First-principles data

| crystal | space group | system | functional | remark | result |
|---|---|---|---|---|---|
| rubidium sodium magnesium phosphide (RbNaMg2P2) | P4mm | barium-on-rubidium substitution, 1/8 substitution | HSE06 | doubtful: the k-mesh, or the interpolation on it, may be too coarse | calculated maximum bandgap in the neighbourhood of the Fermi energy 1.607 eV; total spin moment m_s of the cell 1 Bohr magnetons; largest local magnetic moment (spin contribution) 0.013 Bohr magnetons |
| potassium thallium chloride (KTlCl2) | R3m | europium-on-potassium substitution, 1/7 substitution | LC-ωPBE | doubtful | calculated maximum bandgap in the neighbourhood of the Fermi energy 5.373 eV; calculated E_gap (HOMO-LUMO) 5.373 eV |